DFT results

LAK ΔSCF on r²SCAN geometries run on InGaZnO4 (amorphous, low density, 5.53 g/cm³), Ga atom (neighbours O at 1.86, 1.93, 1.94 and 2.10 Å; H at 1.74 Å; nearest metal Zn at 3.14 Å; 1.74 Å from the defect) at interstitial H (charge -1; as H on metal; nearest metals Ga at 1.7 Å, Zn at 1.8 Å, Zn at 2.1 Å, Zn at 3.3 Å and Ga at 3.7 Å) (remark: not checked against measurements; a learned potential made the glass; usually not the lowest form at this charge; includes a lasting rearrangement of the glass; without the cell's charged background, about 0.2 eV higher per unit of positive charge) finished: ΔBE(Ga 2p) relative to the Ga mean in the defect-free film = -0.15 eV